Crystal  Space group  System  Functional  E_strained − E_unstrained [meV per atom]  Uniaxial stress (tension positive) [GPa]
Cd2Sn2As2BiSb  C2, No. 5  uniaxially strained by +1.2% along [100]  SevenNet-l3i5+D3(BJ) (machine-learned potential)  0.376  0.320